Simulation summary

formula	case	method	remark	energy change on moving the solute from a substitutional site in bulk Mo to its most stable site on either fracture surface [eV]
Y at the Σ9 (114)[1-10] symmetric tilt grain boundary in bcc Mo	one solute atom per 0.84 nm²	r²SCAN	not checked against measurements	-3.36